Computed values

Q: What does r2SCAN give for YMn2Ge2 in I4/mmm, No. 139?
A: The field gradient Vzz (Y) is -1.50 ×10²¹ V/m², the field gradient's asymmetry (Y) is 0.00, the field gradient Vzz (Mn) is -0.18 ×10²¹ V/m², the field gradient's asymmetry (Mn) is 0.67, the quadrupole coupling size (Mn) is 1.47 MHz and the highest NQR line (Mn) is 0.411 MHz.

Q: What does r²SCAN+rVV10 give for Ca2AsCl in C2/c, No. 15?
A: The volume is 25.9 Å³ per atom.